Simulation summary

crystal; space group; case; functional; remark; result
ordered AlSb0.5As0.5; No. 115; B_i, ordered phase of the alloy; HSE06; "a lower state may be missing; spin-orbit coupling matters here, and is left out; this method missed its lab check"; "(+/0) defect level above the top of the valence band 0.59 eV; donor ionization energy (+/0) 0.76 eV; acceptor ionization energy (0/-) 1.09 eV; (0/-) defect level below the bottom of the conduction band 0.25 eV"
monoclinic HfO2; -; (Va_O–Nb_Hf) defect complex, charge-state-specific ground-state geometry; DD-r2SCAN; not checked against measurements; "acceptor ionization energy (0/-) 5.02 eV; linear pressure coefficient of ε(0/-1) − E_VBM 25 meV/GPa; pressure coefficient of the depth of the (0/-1) charge transition level below the conduction band edge -17 meV/GPa"
amorphous Ga2O3 with one added Ga atom; -; ensemble mean over amorphous models, lowest-energy site in each; PBEsol on r2SCAN geometries; "not checked against measurements; a learned potential made the glass; charge or spin leaves the guest in some cells; a charge between them is left out, as it didn't stay on the guest"; (3+/+) defect level above the top of the valence band 1.54 eV
Zn2SnO4; No. 91; F_i; G0W0@r2SCAN + r2SCAN relaxation energies; "a lower state may be missing; the host's gap may be too narrow; the carriers probably lie mostly on the host's atoms; the guest may have taken a host atom's site; not converged with the cell's size; not checked against measurements"; (2+/+) defect level above the top of the valence band 0.77 eV
amorphous Hf2Si2O5N2 with one added Rh atom; -; ensemble mean over amorphous models, lowest-energy site in each; HSE06 on r2SCAN geometries; "not checked against measurements; a learned potential made the glass; charge or spin leaves the guest in some cells"; (3+/2+) defect level above the top of the valence band 1.34 eV
amorphous HfO2 with one added Ti atom; -; ensemble mean over amorphous models, lowest-energy site in each; HSE06 on r2SCAN geometries; "not checked against measurements; a learned potential made the glass; an electronic state is unsure"; (3+/2+) defect level above the top of the valence band 3.89 eV
monoclinic ZrO2; -; (Va_O–Ti_Zr) defect complex, charge-state-specific ground-state geometry; DD-r2SCAN; not checked against measurements; "(2+/+) defect level above the top of the valence band 3.50 eV; linear pressure coefficient of ε(+2/+1) − E_VBM 13 meV/GPa; pressure coefficient of the depth of the (+2/+1) charge transition level below the conduction band edge -11 meV/GPa"
ordered Mg0.5Zn0.5Se; No. 115; Ta_Zn, ordered phase of the alloy; DD-RSH-CAM; "spin-orbit coupling matters here, and is left out; less sure for a partly filled d or f shell"; "(3+/2+) defect level above the top of the valence band 0.80 eV; (3+/2+) defect level below the bottom of the conduction band 2.95 eV; (2+/+) defect level above the top of the valence band 1.46 eV; (2+/+) defect level below the bottom of the conduction band 2.29 eV; (+/0) defect level above the top of the valence band 3.17 eV; donor ionization energy (+/0) 0.59 eV"
ordered Mg0.25Zn0.75Se; No. 215; F_Se, ordered phase of the alloy; DD-RSH-CAM; this method missed its lab check; "(+/-) defect level above the top of the valence band 2.68 eV; (+/-) defect level below the bottom of the conduction band 0.69 eV"
InGaZnO4; No. 10; (Li_Zn–Li_Zn) defect complex, ordered cation arrangement, net magnetization 1 μB (q = -1), 0 μB (q = -2); HISS; "the pair isn't bound at some charges; this method missed its lab check"; "(-/2-) defect level above the top of the valence band 1.84 eV; (-/2-) defect level below the bottom of the conduction band 2.20 eV"
α-CaF2; -; Bi_Ca; r2SCAN with HSE06 band edges; "spin-orbit coupling matters here, and is left out; an unsure finite-size correction; the carriers may be the host's own; a charge may not be stable; the host's gap may be too narrow"; "(3+/2+) defect level above the top of the valence band 0.56 eV; (3+/2+) defect level below the bottom of the conduction band 8.89 eV; (2+/+) defect level above the top of the valence band 1.12 eV; (2+/+) defect level below the bottom of the conduction band 8.33 eV"
trigonal LiNbO3; -; Pt_Li; r2SCAN with HSE06 band edges; "spin-orbit coupling matters here, and is left out; less sure for a partly filled d or f shell; a charge may not be stable; the carriers may be the host's own; the host's gap is unsure"; "(-/2-) defect level above the top of the valence band 4.83 eV; (-/2-) defect level below the bottom of the conduction band 0.20 eV"
C; Fd-3m; Cr on C's site, net spin 2 μB at charge 0 and 1 μB at charge -1; r2SCAN; this method missed its lab check; "acceptor ionization energy (0/-) 3.64 eV; (0/-) defect level below the bottom of the conduction band 0.72 eV"
GaP; -; Hf_Ga, total magnetic moment 0 μB for q = +1 and 1 μB for q = 0; HISS; this method missed its lab check; "(+/0) defect level above the top of the valence band 1.74 eV; donor ionization energy (+/0) 0.80 eV"
rutile SnO2; -; Ni_Sn, charge-state-specific ground-state geometry; HSE06; "the spin is unsure; not checked against measurements"; "acceptor ionization energy (0/-) 1.33 eV; linear pressure coefficient of ε(0/-1) − E_VBM 38 meV/GPa; pressure coefficient of the depth of the (0/-1) charge transition level below the conduction band edge 17 meV/GPa"
wurtzite BeO; No. 186; F_O, μ_tot(q = -2) = 1 μB, μ_tot(q = -3) = 0 μB, q = -2 in a metastable atomic configuration; r2SCAN; "it has rearranged away from the named sites; one charge is never the lowest (negative U); this method missed its lab check"; "(2-/3-) defect level above the top of the valence band 7.61 eV; (2-/3-) defect level below the bottom of the conduction band 0.95 eV"
cubic Y2O3; Ia-3; Si on Y's site, on the Y site with 6 O neighbours at a mean 2.28 Å, net spin 1 μB at charge 0 and 0 μB at charge -1, in a metastable form at charge -1; DD-r2SCAN; "one charge is never the lowest (negative U); the host itself traps this carrier about as well"; "acceptor ionization energy (0/-) 6.43 eV; (0/-) defect level below the bottom of the conduction band 0.38 eV"
amorphous Zn2SiO4 with one added Ir atom; -; ensemble mean over amorphous models, lowest-energy site in each; HSE06 on r2SCAN geometries; "not checked against measurements; a learned potential made the glass"; "(3+/2+) defect level above the top of the valence band 1.74 eV; (2+/+) defect level above the top of the valence band 2.34 eV; (+/-) defect level above the top of the valence band 3.48 eV"
amorphous Zr2Al2O7 with one added Ni atom; -; ensemble mean over amorphous models, lowest-energy site in each; r2SCAN; "not checked against measurements; a learned potential made the glass"; "(3+/2+) defect level above the top of the valence band 0.51 eV; (2+/+) defect level above the top of the valence band 2.39 eV"
an extra Rh atom in amorphous Al2SiO5; -; mean over cells' lowest sites; r2SCAN; "not checked against measurements; a learned potential made the glass"; "(3+/2+) defect level above the top of the valence band 0.16 eV; (2+/+) defect level above the top of the valence band 1.21 eV; (+/0) defect level above the top of the valence band 2.48 eV; acceptor ionization energy (0/-) 2.89 eV"
orthorhombic Sb2Se3; No. 62; Mg_Sb, 4c Wyckoff site, 6 Se neighbors, mean distance 2.95 Å; r2SCAN+rVV10 with HSE06 band edges; this method missed its lab check; "(+/-) defect level above the top of the valence band 0.32 eV; (+/-) defect level below the bottom of the conduction band 1.09 eV"
wurtzite AlN; P63mc; interstitial N, net spin 2 μB at charge +1 and 1 μB at charge 0; r2SCAN; this method missed its lab check; "(+/0) defect level above the top of the valence band 1.70 eV; donor ionization energy (+/0) 3.20 eV"
GaN; -; (Va_Ga–Ca_Ga) defect complex, total magnetic moment 2 μB for q = -2 and 1 μB for q = -3; DD-r2SCAN; "one charge is never the lowest (negative U); the pair isn't bound at some charges"; "(2-/3-) defect level above the top of the valence band 2.34 eV; (2-/3-) defect level below the bottom of the conduction band 1.35 eV"
sinoite (Si2N2O); -; Fe_Si, total magnetic moment 4 μB for q = 0 and 5 μB for q = -1; HSE06; -; "acceptor ionization energy (0/-) 1.09 eV; (0/-) defect level below the bottom of the conduction band 5.50 eV"